DFT results

NbPt4Pd2 in C2/m, (100) surface, 8.7 Å film | PET-OMAD-S (machine-learned potential) | specific surface energy 2.11 J/m2
SnGe3Si6 in Imm2, Ga substituting for Si (site 1 of 6), 1 in 18 | r2SCAN | calculated energy gap between occupied and unoccupied states 0.000 eV | calculated max. energy gap near EF 0.205 eV
monoclinic SrPd2S4 in #11, neutral antisite S on the Pd sublattice (site 1 of 2), 28-atom supercell | HSE06 | calculated max. energy gap near EF 1.389 eV | calculated energy gap between occupied and unoccupied states 1.389 eV
Rh3Ni in Pm-3m, (111) surface, 8.6 Å film | r2SCAN | mean density of states in a window of roughly ±0.2 eV centred on EF 1.088 states/eV per atom | near-EF spin polarization -40.94 % | max. atomic spin moment ms 1.029 Bohr magnetons
monoclinic Ga2AlNP2 in #8, neutral antisite Al on the P sublattice (site 2 of 4), 36-atom supercell | r2SCAN | average outward displacement of the defect's nearest neighbors 0.109 Å | largest host-atom relaxation distance 0.172 Å
orthorhombic lunar caustic in #18, Pb-on-Ag substitution, 1 of 8 replaced | PBEsol | substitution energy -0.67 eV
hexagonal InAu2Sb in #187, neutral antisite Au on the In sublattice, 32-atom supercell | PBEsol | mean density of states in a window of roughly ±0.4 eV centred on EF 0.312 states/eV per atom
trigonal Y3AuAl3Ge2 in #157, Sr-on-Y substitution, 1 of 9 replaced | PBEsol | substitution energy 0.90 eV
cubic ZrRuIrAl in #216 | TPSSh | calculated max. energy gap near EF 0.595 eV | calculated energy gap between occupied and unoccupied states 0.595 eV
L12 trinickel aluminide, Zn-on-Ni substitution, 1 of 24 replaced | r²SCAN+rVV10 | substitution energy 0.04 eV
monoclinic Y2Sc4AlIn3N10 in #5 | SevenNet-0 (machine-learned potential) | V/N 12.3 Å3/atom
trigonal ytterbium oxysulfide in #164 | EV93 | median photon energy hν for optical transitions 7.983 eV